We ran LDA on MgRuAl [Pmmm] and found that its computed VBM–CBM gap is 0.0 eV. We ran vdW-DF3-opt2 on LaMo2Sn2C [P4/mmm] and found that its computed VBM–CBM gap is 0.0 eV. We ran revTPSS on Ag2ZnGeTe4 [I-4] (+1.2% shear deformation between [100] and [001]) and found that its computed VBM–CBM gap is 0.2 eV. When Na2LaBiSe3S [Pm] is calculated with LDA, the computed VBM–CBM gap is 1.5 eV.